First-principles data

## ordered Ta0.5Nb0.5As0.5P0.5 (space group Pm), 2 + 2 superlattice
PET-MAD-S 1.6 (machine-learned potential) results
arithmetic mean of the Voigt and Reuss shear moduli: 99.88 GPa
polycrystalline Young's modulus (Hill): 249.0 GPa
ν_H: 0.247
longitudinal sound speed in the polycrystalline material: 5.600 km s⁻¹
transverse acoustic velocity v_T in polycrystalline form: 3.248 km s⁻¹
Debye characteristic temperature from elastic data: 420.2 K